Calculations on chlorine on the oxygen site (ClO) in cassiterite (SnO2) (defect charge +1, conc. 1E20 cm-3, w/o free-carrier scattering, directional avg.) with PBEsol (partly with r2SCAN force constants) + T-matrix and Boltzmann transport (remark: the same calculation in r2SCAN missed its lab check on dopants that give free carriers; the defect's scattering is probably a little low) yield a reduction of the lattice thermal conductivity at 300 K of 19 % and an added thermal resistivity at 300 K of 6.0 m K/kW.

Calculations on interstitial Al in wurtzite GaN in P63mc (charge +1, no free-carrier scattering, 1e20 defects/cm³, averaged over directions) with PBEsol (partly with r2SCAN force constants) + T-matrix and Boltzmann transport (remark: the same calculation in r2SCAN missed its lab check on dopants that give free carriers; the defect's scattering is probably a little low; rough, as an atom is too loosely held to be harmonic) yield a reduction of the lattice thermal conductivity at 300 K of 63 % and an added thermal resistivity at 300 K of 7.7 m K/kW.

With HSE06 (partly with r2SCAN force constants) + T-matrix and Boltzmann transport, we obtain for ruthenium on the gallium site (RuGa) in zinc-blende GaP in F-43m ([defect] = 1×10²⁰ cm⁻³, q = +1, ignoring scattering from mobile carriers) (remark: the same calculation in r2SCAN missed its lab check on dopants that give free carriers; the defect's scattering is probably a little low; from a small supercell, whose images affect the defect strongly) a reduction of the lattice thermal conductivity at 300 K of 26 % and an added thermal resistivity at 300 K of 3.1 m K/kW.

Calculations on platinum on the silicon site (PtSi) in 3C-SiC in F-43m (q = +1, S = 1/2, n_def = 1 × 10²⁰ cm⁻³, no scattering by free electrons or holes) with r2SCAN + T-matrix and Boltzmann transport (remark: this method missed its lab check on dopants that give free carriers; the defect's scattering is probably a little low; leaves out scattering by the defect's spin or reorientation; rough, as its electronic state depends on the k-points; sensitive to a small gap between the defect's levels) yield a reduction of the lattice thermal conductivity at 300 K of 82 % and an added thermal resistivity at 300 K of 9.2 m K/kW.

Calculations on boron on the selenium site (BSe) in zinc-blende ZnSe (defect charge -1, spin moment 2 μB, concentration 1·10²⁰ cm⁻³, neglecting scattering by free electrons and holes) with HSE06 (partly with r2SCAN force constants) + T-matrix and Boltzmann transport (remark: the same calculation in r2SCAN missed its lab check on dopants that give free carriers; the defect's scattering is probably a little low; leaves out scattering by the defect's spin or reorientation; from a small supercell, whose images affect the defect strongly) yield a reduction of the lattice thermal conductivity at 300 K of 23 % and an added thermal resistivity at 300 K of 17 m K/kW.